Simulation summary

[ωB97M-V//r2SCAN+rVV10] clean (-111) facet of m-ZrO2, ligand transfer O* + NbCl5 → O-NbCl4* + Cl*, which hands Cl to a top Zr atom (originally bonded to 6 O), 1.33 nm² supercell (remark: not checked against measurements; the ligand ends on another atom): energy of reaction at the most stable site found, referenced to the separated reactants = -4.29 eV
[optB88-vdW//rev-vdW-DF2] surface reaction MoOCl4* + B* ⟶ MoOCl3* + BCl* on the Mo(321) slab (remark: this method puts whole depositions too far uphill): ΔE of reaction with adsorbates at infinite separation = -0.84 eV